Within DFT (r2SCAN), Ni₂AuZn₃ (P4/mmm) is found to have an average Bader volume of Ni of 12.3 Å^3, an average Bader volume of Au of 18.7 Å^3 and an average Bader volume of Zn of 11.5 Å^3.

ErPdCu₄ (F-43m) was studied in DFT (r2SCAN), where its average Bader volume of Er equals 14.1 Å^3, its average Bader volume of Pd equals 19.0 Å^3 and its average Bader volume of Cu equals 12.9 Å^3.

Within DFT (r2SCAN), TiRuP (P-62m) is found to have a C11 of 401 GPa, a C12 of 160 GPa, a C13 of 168 GPa, a C33 of 337 GPa and a C44 of 107 GPa.

Bi₂Si₂O₇ (C2/m) was studied in GW (G₀W₀@r²SCAN), where its theoretical smallest direct gap equals 4.27 eV, its quasiparticle residue at the top of the valence band equals 0.79, its Z factor at the conduction band edge equals 0.83, its theoretical E_gap with SO coupling equals 3.75 eV and its theoretical SOC-corrected minimum direct gap equals 3.80 eV.

Within DFT (r2SCAN), Y3CoAl3 (C2/m) is found to have a C46 of 9.1 GPa.

Within DFT (r2SCAN), FeCu₄Au₅ (P4/mmm) is found to have an average Bader volume of Fe of 11.1 Å^3, an average Bader volume of Cu of 11.1 Å^3 and an average Bader volume of Au of 18.2 Å^3.

Sc2NbZn6 (P6/mmm) was studied in DFT (r2SCAN), where its density of electronic states at εF equals 0.51 per eV per atom.

Within r²SCAN+rVV10, Cu2MnSiTe4 (I-42m) is found to have a bulk-to-shear modulus ratio of 2.53, a speed of sound (longitudinal) of 3.94 km s⁻¹, a vt of 2.00 km s⁻¹, a mean sound speed of 2.24 km s⁻¹, a Debye temperature TD of 223 K and a minimum lattice thermal conductivity of 0.49 W/m-K.

Y₂Zn₃In (Fmmm) was studied in DFT (r2SCAN), where its average Bader volume of Y equals 16.9 Å^3, its average Bader volume of Zn equals 21.8 Å^3 and its average Bader volume of In equals 29.1 Å^3.

Within hybrid DFT (HSE06), RbNaTe (P4/nmm) is found to have a theoretical smallest direct gap of 2.85 eV, a theoretical E_gap with SO coupling of 2.56 eV and a theoretical SOC-corrected minimum direct gap of 2.60 eV.

dwornikite (NiSO₄·H₂O) was studied in r²SCAN+U, where its Néel temperature equals 8.0 K, its mean-field ordering temperature equals 13 K, its Curie-Weiss temperature θCW equals -9.9 K, its magnon bandwidth equals 3.7 meV, its maximum magnon velocity equals 1.5 km s⁻¹ and its slowest spin-wave velocity vsw equals 0.64 km s⁻¹.

NiPtF₆ (P-31c) was studied in r²SCAN+U, where its depth of the opposite-spin VBM below the overall VBM equals 0.09 eV and its opposite-spin conduction band edge above the CBM equals 0.04 eV.

C3H4N6O2 (P21/c) was studied in r²SCAN+rVV10, where its E_hull equals 554 meV/atom, its energy of cohesion equals 4.38 eV/atom and its ρ_calc equals 1.81 g cm⁻³.

Within DFT (r2SCAN), CaRh₃Ge₂ (P6/mmm) is found to have a Ca 3d projected DOS at the Fermi level (states/eV per Ca atom) of 0.12, a Rh 4d projected DOS at the Fermi level (states/eV per Rh atom) of 0.41, a Ge 4s projected DOS at the Fermi level (states/eV per Ge atom) of 0.034 and a Ge 4p projected DOS at the Fermi level (states/eV per Ge atom) of 0.26.

Within DFT (r2SCAN), the 119Sn Mössbauer effect in RuRhInSn (Pmmm) is found to have a Sn Mössbauer shift δ (w.r.t. CaSnO₃ or SnO₂) of 1.35 mm/s, a ΔEQ(Sn) of 0.47 mm/s, an electric field gradient (EFG) Vzz at tin nuclei of -5.53 ×10²¹ V/m² and an asymmetry parameter of the electric field gradient at Sn of 0.45.

LiBa₂GaSe₄ (P2₁/m) was studied in r²SCAN+rVV10, where its formation energy per atom equals -1.73 eV/atom.

Within DFT (r2SCAN), the 237Np Mössbauer effect in Ba₃CaNp₂O₉ (C2) is found to have a Np IS vs. NpAl₂ of -39 mm/s.

Within DFT (r2SCAN), Ba₄Ag (P4/nbm) is found to have a Ba 5d projected DOS at the Fermi level (states/eV per Ba atom) of 1.24 and an Ag 4d projected DOS at the Fermi level (states/eV per Ag atom) of 0.026.

Within DFT (r2SCAN), Mg₁₄GaSb (P-6m2) is found to have a 5p orbital population per Sb atom (occupied states) of 4.7 and a centroid of the occupied Sb 5p PDOS (EF = 0) of -3.47 eV.

Sc₂Pt₉Sb (P4/mmm) was studied in DFT (r2SCAN), where its bare intraband plasma frequency ħω_p equals 2.76 eV, its lowest of the three principal unscreened plasma energies equals 2.54 eV, its lowest plasmon energy equals 12.48 eV, its solar absorptance of an opaque sample equals 42 %, its luminous transmittance T_lum for a 10 nm thin film equals 12 % and its width of the energy range where the principal components of Re ε differ in sign equals 0.00 eV.

Au7InGe2 (I4/mmm) was studied in DFT (r2SCAN), where its ε2 at 3 eV excluding the intraband (Drude) term equals 9.1 and its ε2 at 5 eV excluding the intraband (Drude) term equals 5.1.

TiCoGa₅ (P4/mmm) was studied in DFT (r2SCAN), where its bare intraband plasma frequency ħω_p equals 4.77 eV, its lowest of the three principal unscreened plasma energies equals 3.62 eV, its lowest plasmon energy equals 15.37 eV, its solar absorptance of an opaque sample equals 46 %, its luminous transmittance T_lum for a 10 nm thin film equals 22 % and its width of the energy range where the principal components of Re ε differ in sign equals 0.00 eV.

Within DFT (r2SCAN), VPtSi (P6₃/mmc) is found to have a Fermi-level density of states g(EF) in the presence of SOC of 0.50 per eV per atom and an E_coh with spin-orbit coupling of 5.50 eV/atom.

Within DFT (r2SCAN), TiRh₂Sn₂ (Pmmn) is found to have an average Bader volume of Ti of 10.6 Å^3, an average Bader volume of Rh of 20.3 Å^3 and an average Bader volume of Sn of 20.4 Å^3.